Calculations on KCaF3 [Pm-3m] with WC (remark: doubtful) yield a directionally averaged hole effective mass (harmonic mean) of 3.848 m_0.

With LDA, we obtain for InGaAlSb3 [Cm] a directionally averaged hole effective mass (harmonic mean) of 0.070 m_0.

With PBE, we obtain for orthorhombic Li2Si2O5 [Ccc2, No. 37] (remark: doubtful) a directionally averaged hole effective mass (harmonic mean) of 3.550 m_0.

With rev-vdW-DF2, we obtain for trigonal InGa2BN4 [P3m1, No. 156] (at a pressure of 4 GPa) a directionally averaged hole effective mass (harmonic mean) of 0.502 m_0.

With vdW-DF-C09, we obtain for orthorhombic ScBN2 [Aem2, No. 39] (fixed GaBN2 cell) (remark: doubtful) a directionally averaged hole effective mass (harmonic mean) of 1.243 m_0.

With PBEsol+U, we obtain for cubic CaCo2S4 [Fd-3m, No. 227] a directionally averaged hole effective mass (harmonic mean) of 2.336 m_0.

With vdW-DF, we obtain for orthorhombic YScIn2N4 [Fmmm, No. 69] a directionally averaged hole effective mass (harmonic mean) of 0.518 m_0.

With PBEsol, we obtain for tetragonal Cs2PbMgBr6 [P4/mmm, No. 123] a directionally averaged hole effective mass (harmonic mean) of 0.185 m_0.

With PBE, we obtain for trigonal ordered In0.25Sc0.25Al0.5N [P3m1, No. 156] ((10-10)-plane biaxial strain: +2%, cell clamped out of plane) a directionally averaged hole effective mass (harmonic mean) of 0.765 m_0, a strain energy E_s of 10.88 meV atom⁻¹ and an avg. in-plane stress (+ = tension) of 6.666 GPa.

With PBE, we obtain for ordered inverse spinel Mg2TiO4 (-3% isotropic strain within the (001) plane) a directionally averaged hole effective mass (harmonic mean) of 1.797 m_0.

With PBE+D3, we obtain for tetragonal Li2SrSnS4 [I-42m, No. 121] (at a pressure of 3 GPa) a directionally averaged hole effective mass (harmonic mean) of 0.729 m_0.

With PBEsol, we obtain for tetragonal BaZrO2Cl2 [P4mm, No. 99] (at a pressure of 8 GPa) (remark: doubtful) a directionally averaged hole effective mass (harmonic mean) of 1.493 m_0.

Calculations on YAl3O6 [C2/m] with GLLB-SC (remark: doubtful) yield a directionally averaged hole effective mass (harmonic mean) of 2.070 m_0.

Calculations on Ge3Si3N8 [R3] with AM05 (remark: doubtful) yield a directionally averaged hole effective mass (harmonic mean) of 1.422 m_0.

With PBE, we obtain for alpha-quartz SiO2 [P3221] (remark: doubtful) a directionally averaged hole effective mass (harmonic mean) of 3.331 m_0.

With PBE+D3(BJ), we obtain for orthorhombic BAl2PAs2 [Imm2, No. 44] (remark: doubtful) a directionally averaged hole effective mass (harmonic mean) of 0.265 m_0.

With r2SCAN, we obtain for monoclinic HfZrN2O [Cm, No. 8] (+3% isotropic strain within the (010) plane) a directionally averaged hole effective mass (harmonic mean) of 1.090 m_0, a strain energy E_s of 30.09 meV atom⁻¹ and an avg. in-plane stress (+ = tension) of 13.08 GPa.

With PBE+D3(BJ)+SOC, we obtain for a two-dimensional crystal of InSe (in-plane strain: -0.75%, biaxial) a directionally averaged hole effective mass (harmonic mean) of 4.354 m_0.

Calculations on monoclinic ordered Na0.6Li0.4Cl [C2/m, No. 12] with PBEsol (remark: doubtful) yield a directionally averaged hole effective mass (harmonic mean) of 1.397 m_0.

Calculations on MgZn3O4 [P3m1] with PBE yield a directionally averaged hole effective mass (harmonic mean) of 0.795 m_0.

Calculations on orthorhombic ordered Ba0.5Sr0.5HfO3 [Pmm2, No. 25] with PBE (remark: doubtful) yield a directionally averaged hole effective mass (harmonic mean) of 1.273 m_0.

With PBE, we obtain for tetragonal LuAgS2 [I4_1/amd, No. 141] a directionally averaged hole effective mass (harmonic mean) of 0.462 m_0.

Calculations on monoclinic GeSi2N4 [P2_1/m, No. 11] (ε_[001] = +1.6%, uniaxial) with GFN1-xTB (tight binding) yield a directionally averaged hole effective mass (harmonic mean) of 2.192 m_0, a strain energy E_s of 1.984 meV atom⁻¹ and a uniaxial normal stress (compression negative) of 3.387 GPa.

With r2SCAN, we obtain for cubic ordered Sn0.5Si0.5O2 [F-43m, No. 216] (at a pressure of 5 GPa) (remark: doubtful) a directionally averaged hole effective mass (harmonic mean) of 2.607 m_0.